{"formula": "Au2Pd2Nb", "sg": "#12", "xc": "r2SCAN", "unscreened intraband plasma energy [eV]": 3.43, "smallest principal Drude plasma energy ħω_p [eV]": 3.05, "lowest plasmon energy ħω_pl [eV]": 21.68, "fraction of incident sunlight absorbed by an opaque specimen [%]": 42, "light transmittance τ_v of a 10 nm layer [%]": 17, "hyperbolic window width [eV]": 0.00}
{"formula": "Sn2Ni2Sr", "sg": "#129", "xc": "r2SCAN", "unscreened intraband plasma energy [eV]": 4.45, "smallest principal Drude plasma energy ħω_p [eV]": 3.22, "lowest plasmon energy ħω_pl [eV]": 12.59, "LSPR quality factor −ε′/ε″ (λ = 633 nm)": 0.63, "fraction of incident sunlight absorbed by an opaque specimen [%]": 39, "light transmittance τ_v of a 10 nm layer [%]": 44}
{"formula": "Ir3Zn5", "sg": "Cmmm", "xc": "r2SCAN", "unscreened intraband plasma energy [eV]": 4.72, "smallest principal Drude plasma energy ħω_p [eV]": 4.00, "lowest plasmon energy ħω_pl [eV]": 15.68, "LSPR quality factor −ε′/ε″ (λ = 633 nm)": 0.03, "fraction of incident sunlight absorbed by an opaque specimen [%]": 40, "light transmittance τ_v of a 10 nm layer [%]": 25}
{"formula": "LaAg2Al4Si", "sg": "P4/nmm", "xc": "r2SCAN", "unscreened intraband plasma energy [eV]": 4.13, "smallest principal Drude plasma energy ħω_p [eV]": 2.72, "lowest plasmon energy ħω_pl [eV]": 13.54, "fraction of incident sunlight absorbed by an opaque specimen [%]": 42, "light transmittance τ_v of a 10 nm layer [%]": 21, "hyperbolic window width [eV]": 0.00}
{"formula": "CaSr2Ge2N2", "sg": "#11", "xc": "r2SCAN", "unscreened intraband plasma energy [eV]": 2.37, "smallest principal Drude plasma energy ħω_p [eV]": 0.51, "lowest plasmon energy ħω_pl [eV]": 1.36, "width of the transparent window on the high-energy side of the plasmon [eV]": 0.27, "fraction of incident sunlight absorbed by an opaque specimen [%]": 69, "light transmittance τ_v of a 10 nm layer [%]": 55}
{"formula": "Pd3HgH", "sg": "Pm-3m", "xc": "r2SCAN", "unscreened intraband plasma energy [eV]": 5.31, "LSPR quality factor −ε′/ε″ (λ = 633 nm)": 0.25, "fraction of incident sunlight absorbed by an opaque specimen [%]": 41, "light transmittance τ_v of a 10 nm layer [%]": 26, "absorptive part ε_2 of the interband dielectric function averaged from 800 to 2500 nm": 20}
{"formula": "In6AgRhBa2", "sg": "#164", "xc": "r2SCAN", "unscreened intraband plasma energy [eV]": 3.90, "smallest principal Drude plasma energy ħω_p [eV]": 3.22, "lowest plasmon energy ħω_pl [eV]": 10.47, "LSPR quality factor −ε′/ε″ (λ = 633 nm)": 0.16, "fraction of incident sunlight absorbed by an opaque specimen [%]": 40, "light transmittance τ_v of a 10 nm layer [%]": 31}
{"formula": "Cu3CaP2", "sg": "#12", "xc": "r2SCAN", "unscreened intraband plasma energy [eV]": 2.73, "smallest principal Drude plasma energy ħω_p [eV]": 1.84, "lowest plasmon energy ħω_pl [eV]": 16.75, "fraction of incident sunlight absorbed by an opaque specimen [%]": 56, "light transmittance τ_v of a 10 nm layer [%]": 30, "hyperbolic window width [eV]": 0.00}
{"formula": "Ba2Ag5Al4Ge", "sg": "Amm2", "xc": "r2SCAN", "unscreened intraband plasma energy [eV]": 2.78, "smallest principal Drude plasma energy ħω_p [eV]": 2.33, "lowest plasmon energy ħω_pl [eV]": 10.10, "LSPR quality factor −ε′/ε″ (λ = 633 nm)": 0.02, "fraction of incident sunlight absorbed by an opaque specimen [%]": 44, "light transmittance τ_v of a 10 nm layer [%]": 21}
{"formula": "SnZn5Y6", "sg": "#65", "xc": "r2SCAN", "unscreened intraband plasma energy [eV]": 2.73, "smallest principal Drude plasma energy ħω_p [eV]": 2.27, "lowest plasmon energy ħω_pl [eV]": 12.89, "fraction of incident sunlight absorbed by an opaque specimen [%]": 46, "light transmittance τ_v of a 10 nm layer [%]": 22, "hyperbolic window width [eV]": 0.00}
{"formula": "SnPt2Ba2", "sg": "#71", "xc": "r2SCAN", "unscreened intraband plasma energy [eV]": 3.77, "smallest principal Drude plasma energy ħω_p [eV]": 1.61, "lowest plasmon energy ħω_pl [eV]": 10.38, "fraction of incident sunlight absorbed by an opaque specimen [%]": 48, "light transmittance τ_v of a 10 nm layer [%]": 32, "hyperbolic window width [eV]": 0.00}
{"formula": "ScTi4Rh5", "sg": "P4/mmm", "xc": "r2SCAN", "unscreened intraband plasma energy [eV]": 4.12, "smallest principal Drude plasma energy ħω_p [eV]": 3.57, "lowest plasmon energy ħω_pl [eV]": 10.91, "fraction of incident sunlight absorbed by an opaque specimen [%]": 44, "light transmittance τ_v of a 10 nm layer [%]": 30, "hyperbolic window width [eV]": 0.00}